Calculated properties

compound  space group  case  method  result
ErZn  -  film with its surfaces parallel to the (110) planes, approximately 7 Å thick  GGA-PBEsol  calculated bandgap 0.0 eV
Ca₃Mg₂Al₇  No. 12  (100) facet, slab thickness = 4.6 Å  HSE03  calculated bandgap 0.0 eV
MnGaSi  No. 139  -  r²SCAN  a 2.941 Å; c-axis lattice parameter 18.32 Å; crystallographic density D_x 6.403 g/cc; ⟨d_NN⟩ 2.398 Å; min. internuclear distance 2.335 Å
CaPdPtGe₂  No. 129  (100) facet, slab thickness = 8.6 Å  PET-MAD-S 1.6 (machine-learned potential)  surface energy γ 1.0 J m⁻²